Simulation summary

| Crystal | Space group | System | Theory | Remark | Result |
|---|---|---|---|---|---|
| adsorbed HCO on Al-terminated Ni₂Al₃(101̄1) | - | - | RPBE//rev-vdW-DF2 | the same calculation in rev-vdW-DF2 missed its lab check | formation energy (against CH4(g), H2O(g) and H2(g)) 0.65 eV |
| clean (0001) surface of β-Si₃N₄ | - | surface Si atom (bonded to 3 N, and to O of the adsorbate; 0.3 Å below the adsorbate-free surface's top heavy atom) beside reacted Mo(CO)6 (split into C5MoO5 (on N and Si) and CO (on N and Si)), adsorbed at a surface density of 0.67 × 10¹⁴ per cm² | r²SCAN+rVV10 | the surface is metastable, as it has a lower form; other products may be lower | shortest bond length Si-N 1.64 Å; longest bond length Si-N 1.79 Å; bond length Si-O (to the adsorbate) 1.84 Å |
| gaseous BMeI | - | name: iodo(methyl)boron | binary-encounter-Bethe (BEB) theory on G0W0 levels//ωB97X-D3(BJ) | not checked against measurements | electron-impact ionization rate coefficient (Maxwellian electrons, kT = 2 eV) 5.8e-16 m³/s; electron-impact ionization rate coefficient (Maxwellian electrons, kT = 3 eV) 3.8e-15 m³/s; electron-impact ionization rate coefficient (Maxwellian electrons, kT = 5 eV) 2.1e-14 m³/s; electron-impact ionization rate coefficient (Maxwellian electrons, kT = 10 eV) 9.2e-14 m³/s |
| RuOF₄ + SiH₂Cl₂ → RuH(O)F₃ + SiHCl₂F (gas-phase ligand exchange) | - | - | ωB97X-D3(BJ) | - | Ru-F distance (reacting bond in the first reactant) 1.83 Å; Ru-F Mayer bond order (reacting bond in the first reactant) 0.83; Hirshfeld charge on the Ru in the first reactant 1.00 e; Si-H distance (reacting bond in the second reactant) 1.47 Å; Si-H Mayer bond order (reacting bond in the second reactant) 0.94; Hirshfeld charge on the Si in the second reactant 0.35 e |
| a-Al₂O₃ with OH (reconstructed) + 0.9 HCl nm⁻² | - | recoil ejection of AlCl from the surface, kick along the outward normal to the group fragment of 1 Al and 1 Cl as a whole, which has 4 Al-O bonds to the surface and whose Al lies 2.50 Å below the highest atom, 1.11 nm² cell at 0 K, one trajectory after a recoil of 20.39 eV | r²SCAN molecular dynamics | a learned potential made the glass | largest displacement in the slab (as the fragment of 1 Al and 1 Cl comes clear) 1.17 Å |
| the gas-phase dissociation V(O)Et3⁺ (rearranged) → V(O)Et2⁺ + C2H5 | - | - | ωB97M-V//ωB97X-D3(BJ) | not checked against measurements | dissociation energy at 0 K 2.82 eV |
| α-cristobalite SiO₂(101) at a surface fluorine coverage of 4.9 nm⁻² | - | surface Si atom (bonded to F and 3 O, and to N of the adsorbate; 1.2 Å below the adsorbate-free surface's top heavy atom) beside intact adsorbed SiMe2(NMe2)2, adsorbed at a surface density of 0.61 × 10¹⁴ per cm² | PBEsol ΔSCF on r²SCAN+rVV10 geometries | its lab check passed, but had no case like this | core-level Si 2p3/2 binding energy (from the vacuum level of the adsorbate-free surface, calibrated to one measured line) 109.13 eV; core-level Si 2p3/2 binding-energy shift (relative to the substrate's own line) -0.37 eV |
| 4H-SiC | - | Cl_{C}–V_{Si} pair, hk configuration, C(h) and Si(k) sites, total magnetic moment 1 μ_B for q = 0 and 0 μ_B for q = -1 | DD-r²SCAN | from an extrapolated curve; such barriers missed their lab check, and real ones can be far lower | classical capture barrier from the configuration-coordinate curves (hole capture at charge -1) 2.49 eV |
| decomposition of surface-bound O₂ to 2 surface-bound oxygen atoms on the Ir(100) facet | - | - | harmonic transition-state theory on rev-vdW-DF2 | this method missed its lab check on barriers; it probably has a faster way to split | log10 of the forward rate constant in s⁻¹ (200 °C) 12.4; log10 of the forward rate constant in s⁻¹ (300 °C) 12.5; log10 of the forward rate constant in s⁻¹ (400 °C) 12.6; log10 of the backward rate constant in s⁻¹ (300 °C, per site at unit coverages) -7.1; log10 of the reaction probability per collision from the gas (300 °C) 0.0 |
| substrate-free Hf₀.₅Zr₀.₅O₂ film 5 cation layers thick, cut parallel to the (101) plane of the tetragonal P42/nmc crystal | - | indices based on a 3.6 × 3.6 × 5.2 Å unit cell, alternating Hf/Zr layers, 1 substitution(s) of 2 Cl for one O per 45 Å² on each side | r²SCAN on r²SCAN+rVV10 geometries | not checked against measurements; the bare film is only metastable | energy change from the bare film (per O replaced by 2 Cl, taking up HCl and giving off H2O, negative if favorable) -2.072 eV |
| hafnon (HfSiO₄) | - | B_{Si}, M_tot = 1 μ_B at q = 0, M_tot = 0 μ_B at q = -1 | HSE06 | such values missed their lab check | relaxation energy (charge 0, from the geometry of charge -1) 0.97 eV; Huang Rhys factor (charge 0, from the geometry of charge -1) 27; effective phonon energy (charge 0, along the 0/-1 configuration coordinate) 28 meV; relaxation energy (charge -1, from the geometry of charge 0) 1.49 eV; Huang Rhys factor (charge -1, from the geometry of charge 0) 39; effective phonon energy (charge -1, along the 0/-1 configuration coordinate) 33 meV |
| transition state of the gas-phase silylation Rh(EtCp)(cod) + SiH4 → Rh(SiH3)(cod) + EtCpH | - | singlet path, step 1 of 2; EtCpH: 1-ethylcyclopentadiene, cod: 1,5-cyclooctadiene | ωB97X-D3(BJ) | - | H-C distance (bond that the reaction forms) 2.30 Å; H-C Mayer bond order (bond that the reaction forms) 0.00 |
| wurtzite GaN | P63mc | B on Ga's site next to P on N's site, charge +1, spin 1/2, about Cs symmetry, nucleus: Ga with 4 N at 1.93 to 2.00 Å, 4.37 Å from the atom with the most spin, mean of 2 alike | r²SCAN on HSE06 geometries | this charge is never the stable one | quadrupole coupling eQVzz/h of ⁶⁹Ga 11.2 MHz; net spin on the atom (in its Voronoi cell) 0.002 electrons |
| XeF₂ on an a-HfO₂ slab with a surface density of 6.7 F per nm² | - | molecular adsorbate, areal density 0.84 nm⁻² | RPBE-D3//r²SCAN+rVV10 | not checked against measurements; one small patch, and a learned potential made the glass; the surface is metastable, as it has a lower form; at best metastable, as a reacted form is lower in r2SCAN+rVV10 | adsorption energy (negative if bound) -0.76 eV |
| Ti₂AlN | P6₃/mmc, hexagonal | Re diffusing by the vacancy mechanism, substitutional on the Al site, paired with V_Al | r2SCAN | not checked against measurements | solute-vacancy binding energy (positive if they attract) 0.06 eV |
| amorphous InGaZnO4 (cooled at 3 K/ps) | - | metal with a share of the trapped electrons at interstitial H (charge -1; with two electrons trapped on metals) | HSE06 on r²SCAN geometries | such values missed their lab check, which had only other elements; a learned potential made the glass; most sites may ionize in a larger cell; some sites aren't minima in HSE06; most sites include a lasting rearrangement of the glass; most sites are probably less stable than at charge +1 | size of the quadrupole coupling C_Q of ¹¹⁵In (mean over the 7 sites where it's bonded to 5 O) 235 MHz |
| Pd₂Si | P6̄2m, hexagonal | Irᵢ | r2SCAN | not checked against measurements; it pushes an atom of Pd off its site | solution energy (against bulk Ir) 0.45 eV |
| NbAl₃ | I4/mmm, tetragonal | Pᵢ diffusion | r2SCAN | not checked against measurements | migration barrier for diffusion within the (001) plane (without zero-point energy) 0.70 eV; migration barrier for diffusion within the (001) plane (with zero-point energy) 0.68 eV |
| oxygen vacancy in amorphous tin–zinc oxide (Sn:Zn atomic ratio 2:1) | - | mean of the values at the individual sites | HSE06 | a learned potential made the glass; not checked against measurements | lowest single-hop barrier (charge +2, the vacancy moves) 0.71 eV |
| Ru | Fm3̄m, cubic | compressive loading in the [110] direction, uniaxial stress state | RPBE | the structure may change to another form before the highest stress; past the first instability in r2SCAN | true compressive stress (at 16% compressive strain) 103.5 GPa; true compressive stress (at 17% compressive strain) 105.1 GPa; true compressive stress (at 18% compressive strain) 112.3 GPa; true compressive stress (at 20% compressive strain) 132.4 GPa; true compressive stress (at 22% compressive strain) 160.2 GPa; true compressive stress (at 24% compressive strain) 194.2 GPa |
| extra Sb atom in PSG with P:Si = 1:8 | - | EF at midgap | PBEsol on r²SCAN geometries | not checked against measurements; the glass is a bond-switching model | most stable charge state 1 e |
| polar orthorhombic (Pca21) Hf0.5Zr0.5O2 with La on 6.25% of the cation sites, Y on 6.25% of the cation sites and compensating vacancies on 3.12% of the O sites | - | stress-free, one quasi-random Hf14Zr14La2Y2O62 cell, single domain, axis 1 the long one and 3 along the polarization as counted from fluorite | r2SCAN | not checked against measurements | elastic constant C11 313 GPa; elastic constant C22 362 GPa; elastic constant C33 369 GPa; elastic constant C23 130 GPa; elastic constant C13 110 GPa; elastic constant C12 130 GPa |
| rutile-type TiO₂ with 1 Ce substituted for Ti per 16 formula units | - | stress-free, space group Cm, the ideal rutile cell's axes a ≤ b | r²SCAN+rVV10 | not checked against measurements; the rutile cell can't hold a distortion that may lower it | lattice constant a 4.613 Å; lattice constant b 4.614 Å; lattice constant c 2.999 Å; volume per formula unit 31.91 Å³; largest deviation of a cell angle from 90° 0.6 degrees |
| Br loss from MoO₂Br₂* to give MoO₂Br* and Br* on the Si-terminated (110) facet of Mo₃Si already carrying 7.4 Cl adatoms per nm² | - | in-plane cell area 1.35 nm² | harmonic transition-state theory on RPBE//rev-vdW-DF2 | the layer rearranges into a higher form than its reference, and a lower one may exist; the barrier may be far too high, as the top wasn't joined to the reactant; no saddle, as the path falls straight to the products; may be too fast, as any rise to the separated fragments isn't counted | log10 of the forward rate constant in s⁻¹ (200 °C) -8.8; log10 of the forward rate constant in s⁻¹ (300 °C) -5.3; log10 of the forward rate constant in s⁻¹ (400 °C) -2.8; log10 of the reaction probability per collision from the gas (300 °C, if the layer doesn't block it) -24.3 |
| fluorinated bixbyite In₂O₃(111) at 10.1 F/nm² | - | etch step *InF3 + *O + HF(g) + HF(g) → *InF3-F + *O-H + HF(g) (HF splitting its H-F bond over InF3 and O, with a second HF as the proton's relay), at a site with one In that starts bonded to O at 2.09, O at 2.17, O at 2.29, F at 2.11, F at 2.16 and F at 2.24 Å, 1.78 nm² cell | RPBE//r²SCAN+rVV10 | not checked against measurements; a higher saddle may lie on the way; a lower path may exist; a surface atom is also pulled from its site; the saddle covers only a later part of the step; the surface has many forms, and lower ones may exist | activation barrier (from the adsorbed state) 0.73 eV; transition-state energy (relative to the separated reactants) 0.26 eV; overall barrier (largest rise from any state to a later one, desorption included) 0.73 eV |
| amorphous InGaZnO₄ with one added Ag atom | - | EF at midgap | PBEsol on r²SCAN geometries | not checked against measurements; a learned potential made the glass | most stable charge state 1 e |
| Al(N(CH3)3) adsorbed on Al/Cu-terminated θ-CuAl2(101) | - | - | RPBE//rev-vdW-DF2 | the same calculation in rev-vdW-DF2 missed its lab check | formation energy (against Al(s), CH4(g), NH3(g) and H2(g)) 2.68 eV |
| [Zr(C₃H₄O₃)(H₂O)₆]²⁺ complex in water | - | square antiprismatic, singlet, ligand bound by 1 alcohol O and 1 carboxyl O; ligand, in any protonation state: L-lactate | ωB97M-V/SMD//B3LYP-D4 with 12 explicit outer waters | - | total intrinsic atomic orbital charge on the outer waters 0.65 e |
| amorphous form of Ga₂O₃ | - | O atom (neighbours Ga at 1.83 Å (which has 4 O), Ga at 1.85 Å (4 O), Ga at 1.86 Å (5 O); 2.79 Å from the defect) at an O vacancy (charge +2; the missing O was bonded to 2 Ga; nearest metals Ga at 2.5 Å, Ga at 2.9 Å, Ga at 3.2 Å, Ga at 3.4 Å and Ga at 3.6 Å) | HSE06 ΔSCF on r²SCAN geometries | not checked against measurements; a learned potential made the glass; includes a lasting rearrangement of the glass; without the cell's charged background, about 0.2 eV higher per unit of positive charge | core-level O 1s binding-energy shift (relative to its element's mean in the defect-free film) 1.07 eV |
| CCO* → C2* + O* on Rh(100) | - | - | RPBE//rev-vdW-DF2 | - | activation barrier from the adsorbed reactant 2.82 eV |
| cubic Y₂O₃ | Ia3̄, cubic | Ca_{Y}–Si_{Y} pair, charge state 0, C1 symmetry | r2SCAN | - | mean distance from Si to 4 O neighbours (for the defect's Si) 1.685 Å; net spin moment 0 μB |
| clean Si(001)-(2×1) | - | reaction SnH4(g) → SnH3* + H* (dissociative adsorption) at neighbouring atoms of two dimers in one row (bare Ge and bare Ge), A = 2.36 nm² per surface cell | rev-vdW-DF2//r²SCAN+rVV10 | not checked against measurements | adsorption energy before reaction (negative if bound) -0.65 eV |